With DFT-HSE06, we obtain for a film with its surfaces parallel to the (101) planes of Mg$_3$AuAg$_2$ (~9 Å slab cut parallel to the {310} planes of the cubic parent structure) a density of states within about 0.2 eV of the Fermi level of 0.318 states/eV per atom. Calculations on orthorhombic Ag$_7$Cu$_3$ [Amm2] with DFT-r2SCAN yield an energy of formation of 0.1 eV/atom. With r2SCAN+D3(BJ), we obtain for the (11-20) face of trigonal Cs$_2$Y$_2$S$_3$Te [P3m1] (4.1 Å thick layer) (remark: doubtful: it includes the strain energy of another functional's geometry) a surface energy of 0.4 J/m2. Calculations on Pd substituting for Pt (site 1 of 4) in Ca2Pt7ZnP3 [I-4m2] (1 in 14) with r2SCAN+SOC yield a density of states within about 0.4 eV of the Fermi level of 0.308 states/eV per atom. Calculations on monoclinic Hf$_2$CoNiSi$_4$ [Pm] with DFT-HSE06 yield a volume of 14 Å³/atom. Calculations on orthorhombic RuNi$_3$Pt$_2$ [Amm2] with DFT-PBEsol yield an energy of formation of 0.0 eV/atom. Calculations on the (10-10) face of trigonal BaMnP$_2$S$_8$ [P-3] (10.0 Å thick layer) with DFT-r2SCAN yield a surface energy of 0.4 J/m2. With DFT-PBEsol, we obtain for the (11-20) surface of AuGa [P63/mmc] (5.8 Å film) a surface energy of 0.9 J/m2. Calculations on the (100) face of perovskite InCrO$_3$ (10.7 Å thick layer) with DFT-HSE06 (remark: not the ground state) yield a surface energy of 1.6 J/m2. With DFT-HSE06, we obtain for a neutral O interstitial in CrNiGe [Cmcm] (24-atom cell) a density of states within about 0.4 eV of the Fermi level of 0.266 states/eV per atom, a net spin moment of the cell of 0.074 μB and a largest spin moment on one atom of 3.335 μB. Calculations on C15 NbCr$_2$ [Fd-3m] with SG4 yield a density of states within about 0.4 eV of the Fermi level of 1.124 states/eV per atom. Calculations on the (010) face of monoclinic Hf$_2$Mo$_3$Si$_4$ [P2$_1$/c] (10.0 Å thick layer) with r2SCAN+SOC yield a work function of 3.8 eV.